First-principles data

* Cs2AgMgF6 (P4/mmm): r2SCAN meta-GGA Mg–F nearest-neighbor distance 1.99 Å, Ag–F nearest-neighbor distance 2.11 Å, Cs–F nearest-neighbor distance 2.99 Å
* C30H32N4O2S2 (No. 2): r2SCAN+rVV10 H–N nearest-neighbor distance 1.03 Å, C–H nearest-neighbor distance 1.08 Å, C–O nearest-neighbor distance 1.33 Å, C–N nearest-neighbor distance 1.34 Å, C–C nearest-neighbor distance 1.35 Å, C–S nearest-neighbor distance 1.68 Å
* C6H6BIO2 (P-1): r2SCAN+rVV10 H–O nearest-neighbor distance 0.98 Å, C–H nearest-neighbor distance 1.08 Å, B–O nearest-neighbor distance 1.37 Å, C–C nearest-neighbor distance 1.39 Å, C–I nearest-neighbor distance 2.12 Å
* SrYAgF6 (No. 163): r2SCAN meta-GGA Y–F nearest-neighbor distance 2.18 Å, Sr–F nearest-neighbor distance 2.43 Å, Ag–F nearest-neighbor distance 2.46 Å
* K4InBr4Cl (No. 87): r2SCAN+rVV10 K–Cl nearest-neighbor distance 3.15 Å, K–Br nearest-neighbor distance 3.24 Å, In–Cl nearest-neighbor distance 3.25 Å
* Sc6BiAs3P2 (C2/m): r2SCAN meta-GGA Sc–As nearest-neighbor distance 2.65 Å, Sc–P nearest-neighbor distance 2.66 Å, Sc–Bi nearest-neighbor distance 2.87 Å
* Y5SnSe4 (I4/m): r2SCAN+rVV10 Y–Se nearest-neighbor distance 2.90 Å, Y–Sn nearest-neighbor distance 2.92 Å
* Mn2PaF11 (No. 15): r2SCAN+U Mn–F nearest-neighbor distance 1.72 Å, Pa–F nearest-neighbor distance 2.18 Å
* lead(II) selenide (No. 139): r2SCAN+rVV10 Pb–Se nearest-neighbor distance 2.79 Å
* PuPd2GeSi (No. 107): r2SCAN meta-GGA Ge–Si nearest-neighbor distance 2.39 Å, Pd–Si nearest-neighbor distance 2.44 Å, Pu–Ge nearest-neighbor distance 3.19 Å
* Mg2ScUO6 (No. 146): r2SCAN+U Mg–O nearest-neighbor distance 2.03 Å, Sc–O nearest-neighbor distance 2.10 Å, U–O nearest-neighbor distance 2.14 Å
* Hf2NbZn2 (No. 12): r2SCAN meta-GGA Zn–Zn nearest-neighbor distance 2.64 Å, Nb–Zn nearest-neighbor distance 2.73 Å, Hf–Nb nearest-neighbor distance 2.82 Å
* Hf2TaNi (No. 123): r2SCAN meta-GGA Hf–Ni nearest-neighbor distance 2.74 Å, Hf–Ta nearest-neighbor distance 3.03 Å
* MnPt3Cu (Cmcm): r2SCAN meta-GGA Mn–Pt nearest-neighbor distance 2.65 Å, Pt–Cu nearest-neighbor distance 2.65 Å
* UOs2Si2 (No. 139): r2SCAN meta-GGA Os–Si nearest-neighbor distance 2.39 Å, U–Os nearest-neighbor distance 3.17 Å
* HgMnTeO6 (No. 149): r2SCAN+U Mn–O nearest-neighbor distance 1.91 Å, Te–O nearest-neighbor distance 1.93 Å, Hg–O nearest-neighbor distance 2.37 Å
* Cu4Au5 (No. 139): r2SCAN meta-GGA Cu–Cu nearest-neighbor distance 2.68 Å, Cu–Au nearest-neighbor distance 2.69 Å, Au–Au nearest-neighbor distance 2.73 Å
* BaMg2Ag2Ga2 (No. 166): r2SCAN meta-GGA Ag–Ga nearest-neighbor distance 2.70 Å, Mg–Ag nearest-neighbor distance 2.77 Å, Ba–Ga nearest-neighbor distance 3.51 Å
* TlPdH2Cl8 (No. 2): r2SCAN+rVV10 H–Cl nearest-neighbor distance 1.40 Å, Pd–Cl nearest-neighbor distance 2.33 Å, Tl–Cl nearest-neighbor distance 2.51 Å
* KHgF3 (No. 221): r2SCAN meta-GGA Hg–F nearest-neighbor distance 2.26 Å, K–F nearest-neighbor distance 3.19 Å
* CsRbAs2P (No. 69): r2SCAN+rVV10 As–P nearest-neighbor distance 2.27 Å, Rb–P nearest-neighbor distance 3.53 Å, Cs–P nearest-neighbor distance 3.75 Å
* Ba2GaTe (Cmcm): r2SCAN+rVV10 Ga–Ga nearest-neighbor distance 2.89 Å, Ba–Te nearest-neighbor distance 3.43 Å
* C11H18Cl3N3O3 (No. 7): r2SCAN+rVV10 H–N nearest-neighbor distance 1.01 Å, C–H nearest-neighbor distance 1.08 Å, C–O nearest-neighbor distance 1.23 Å, C–C nearest-neighbor distance 1.51 Å, C–Cl nearest-neighbor distance 1.79 Å
* Na2Ni3F8 (No. 12): r2SCAN+U Ni–F nearest-neighbor distance 1.98 Å, Na–F nearest-neighbor distance 2.24 Å